DFT results

- amorphous HfO2 with 6.7 OH/nm², ZrCl4 adsorbed on a full inhibitor layer of butanethiol (bound by BuSH + OH* → C4H9S* + H2O; 3.3 per nm²), less one molecule per cell,, 1.19 nm² supercell: HSE06-D3(BJ)//r²SCAN+rVV10 (remark: not checked against measurements; one patch of a glass that a learned potential made) molecular adsorption energy (negative if bound) -1.92 eV
- dehydrated surface of amorphous SiO2 bearing strained, exposed Si centers and 1.4 free OH groups per square nanometer, tricarbonyl(trimethylenemethane)ruthenium adsorbed on a full inhibitor layer of (dimethylamino)trimethylsilane (bound by SiMe3(NMe2) → SiC3H9* + C2H6N*; 0.7 per nm²), 1.45 nm² supercell: rev-vdW-DF2//r²SCAN+rVV10 (remark: not checked against measurements; one patch of a glass that a learned potential made; the slab has a lower form) molecular adsorption energy (negative if bound) -0.59 eV
- a-MoO3 surface (4.1 OH nm⁻²) representing the native oxide of molybdenum, bis(ethylcyclopentadienyl)ruthenium adsorbed on a full inhibitor layer of bis(dimethylamino)dimethylsilane (bound by SiMe2(NMe2)2 + H* → SiC4H12N* + C2H7N; 2.0 per nm²), 1.46 nm² supercell: HSE06-D3(BJ)//r²SCAN+rVV10 (remark: not checked against measurements; one patch of a glass that a learned potential made) molecular adsorption energy (negative if bound) -0.81 eV
- Mo(110) (clean surface), MoCl5 adsorbed on a full inhibitor layer of hexanethiol (bound by HexSH → C6H13S* + ½ H2; 5.9 per nm²), less one molecule per cell,, 1.54 nm² supercell: rev-vdW-DF2//r²SCAN+rVV10 (remark: not checked against measurements; it binds more strongly between the inhibitors; the adsorbed precursor is ionized, so this holds only at about one per cell; the reference layer relaxed to a lower form) molecular adsorption energy (negative if bound) -1.43 eV